Cu₃NiO₅ (P1̄) by r²SCAN+U -> cell volume per atom 10.6 Å^3/atom
Ba11Ir3O18(O2)2 (C2221) by DFT (r2SCAN) -> cell volume per atom 16.5 Å^3/atom
Be₇Mn₂O₁₁ (P2₁) by hybrid DFT (HSE06) -> net spin moment 0.00 Bohr magnetons per atom
ScAl₂N₃ (Imm2) by DFT (r2SCAN) -> cell volume per atom 10.9 Å^3/atom
V₆InSn (Pm3̄) by DFT (r2SCAN) -> bulk modulus B0 113 GPa
Lu₃CuO₅ (P6₃/mcm) by DFT (r2SCAN) -> net spin moment 0.00 Bohr magnetons per atom
TiW₂Ni (Pmm2) by DFT (r2SCAN) -> cell volume per atom 14.8 Å^3/atom
ZnCoS₂ (I4̄2d) by r²SCAN+rVV10 -> net spin moment 0.00 Bohr magnetons per atom
NiCo₂SnO₆ (R3) by r²SCAN+U+rVV10 -> maximum on-site magnetic moment 1.68 μB, magnetic energy difference ΔE = E_other − EFM (lowest-energy other order) 4 meV per magnetic atom
CrRuO4 (C2/m) by r²SCAN+U -> cell volume per atom 10.1 Å^3/atom
MgPd₃ (P6₃/mmc) by DFT (r2SCAN) -> shear modulus 22 GPa, tensile modulus 63 GPa
Ac₄NiMn₃O₁₂ (C2/m) by r²SCAN+U -> net spin moment 0.65 Bohr magnetons per atom